Computed values

K3SbS4 [Cmc21] | HSE06 hybrid DFT | calculated band gap: 3.40 eV
PbGe3Se4 [Pm], (10-2) slab | HSE06, with the vacuum from r²SCAN+rVV10 | ionisation energy by HSE06: 5.24 eV | electron affinity by HSE06 at the most stable face: 4.10 eV
Ca3Zr2Nb2N8 [C2] | DFT-LDA | formation energy: -1.62 eV per atom
ZrNbGe [Pnma], (111) slab | r2SCAN meta-GGA | surface energy: 2.29 J/m²
KCuSc2S4 [P21/m] | r2SCAN meta-GGA | density: 3.22 g/cm³ | cohesive energy: 4.82 eV/atom
Bi3CoWO9 [P21] | r²SCAN+U | formation energy: -1.60 eV per atom
GaAs doped to 10^18.85 cm⁻³ with magnesium and grown at 900 °C with the anion chemical potential a fraction 0.54 of the way from the anion-poor to the anion-rich limit | VASP (PBEsol) | log10 of the holes per cm³: 18.85 | acceptor level: 0.0202 eV | supersaturation: -0.386 eV
Ru2Pd2Pt [P-3m1] | r2SCAN meta-GGA | volume: 14.4 Å³ per atom
PbThI6 [P-31c] | r²SCAN+rVV10 | volume: 44.4 Å³ per atom
Ba2PtH6 [Cmce] | r2SCAN meta-GGA | formation energy: -0.67 eV per atom
YbPt2Si2 [I4/mmm], (101) slab | r2SCAN meta-GGA | work function: 3.37 eV
YPdAs [P4/nmm] | r²SCAN+rVV10 | density: 7.68 g/cm³ | energy above competing phases: 64 meV/atom | cohesive energy: 5.21 eV/atom | states at Fermi level: 0.05 per eV per atom
BaSrCu4O4 [I-4m2] | r2SCAN meta-GGA | volume: 15.6 Å³ per atom
carbon complexed with silicon in Al26Ga10N36 | VASP (PBE+U) | level above the valence edge: 0.7353 eV | barrier to hole capture: 0.0413 eV | DLTS peak temperature: 363 K | radiative electron capture coefficient: 3.18 10⁻¹³ cm³/s
PbSiO4 [I41/amd], (310) slab | r²SCAN+rVV10 | surface energy: 1.10 J/m²
LaPtZn [Pnma], (210) surface | PET-MAD | adsorption energy of whole CH4 by a learned potential, which relaxed the structures: -0.42 eV
Ca2ErCu3 [Amm2] | r2SCAN meta-GGA (remark: 4f levels left out) | calculated band gap: 0.00 eV
HfO2: the (−111) surface of monoclinic HfO2 with 2 F and 1 H added, structure a11802 | Our DFT code (PBEsol) | energy from the start: -0.47 eV
H3C–Si(O)–Si–CH3 surface dimer under +0.72% strain | DFT (PBE) | strain and crowding energy: 1.12 eV per dimer | ionisation energy: 3.91 eV
doped AlAs layer (d = 1 µm, N = 1·10¹⁵ cm⁻³) | DFT (PBEsol) | energy above the binaries: 0.0 meV per atom
Cs2Cu7Te2Se4 [Cmm2] | r2SCAN meta-GGA | formation energy: -0.45 eV per atom
full-Heusler Ni2ZrSn, compare: mixture | RPBE against the same mixture | energy in RPBE above the mixture of its competing phases: 50 meV per atom
Rb3LuI6 [P21/c] | HSE06 hybrid DFT | calculated band gap: 4.84 eV
H on Si(111) at −1% strain | VASP (PBE) | grafting energy: 0.000 eV per site | ionisation potential: 4.54 eV | electron affinity: 4.06 eV